Computed values

Q: What does HSE06 give for Cd6S5Se (Pmm2)?
A: The calculated smallest direct gap is 1.874 eV.